DFT results

| crystal | space group | method | excess enthalpy over a mechanical mixture of P-1 Lu3CuO6 and P-1 Sc3CuO6 [meV atom⁻¹] |
|---|---|---|---|
| triclinic LuSc2CuO6 | P-1 | DFT (r2SCAN) | 26.91 |